DFT results

| Compound | Space group | Case | Theory | Remark | Result |
|---|---|---|---|---|---|
| RbCdAuSe2 | Cmme | - | r2SCAN+rVV10 | - | field gradient Vzz (Au) -47.6 ×10²¹ V/m²; field gradient's asymmetry (Au) 0.45; quadrupole coupling size (Au) 629 MHz; highest NQR line (Au) 325 MHz |
| C8H6CdCl2N4 | Cmcm | - | r2SCAN + spin-orbit coupling | - | undoped Seebeck coefficient with scattering by density of states (900 K) -751 μV/K |
| F6InLi2V | P1 | - | r2SCAN + spin-orbit coupling | - | orbital moments (spins along [0.91 1 −0.82], V) -0.041 μB; orbital moments (spins along [0.76 −0.56 1], V) -0.040 μB |
| SnGeO4 | I41md | Cl on O's site, site 8b at 0 0.19 0.73, in the growth that favours it most | r2SCAN with HSE06 band edges | further charges may be stable | formation energy with Fermi level at valence band top (charge +1) -0.21 eV |
| NdBO3 | Pnma | - | r2SCAN | - | electron polaron mass 7.0 m_e |
| CuSc3Sn3 | C2/m | - | r2SCAN | - | elastic constant (C25) 0.0 GPa; elastic constant (C35) 1.6 GPa |
| PtSi2V2 | P4/mbm | - | r2SCAN | - | field gradient Vzz (Si) 1.15 ×10²¹ V/m²; field gradient's asymmetry (Si) 0.70 |
| HgNa2O2 | I4/mmm | - | r2SCAN | - | field gradient Vzz (Hg) -78.5 ×10²¹ V/m²; field gradient's asymmetry (Hg) 0.00 |